Computed values

NaInTe2 (I4/mcm), (101) surface, 10.8 Å film | PBE | IP 4.9 eV